Calculated properties

formula & functional & remark & log10 of the rate per molecule in s⁻¹ under 100 Pa of the co-reactant (200 °C) & log10 of the rate per molecule in s⁻¹ under 100 Pa of the co-reactant (300 °C) & log10 of the rate per molecule in s⁻¹ under 100 Pa of the co-reactant (400 °C) \\
\hline
the gas-phase reaction VI4 + H2O → VI3(OH) + HI & transition-state theory on ωB97M-V//PBE0-D3(BJ) & not checked against measurements; the barrier from the reactants' complex may be much higher & -1.7 & -0.8 & -0.2 \\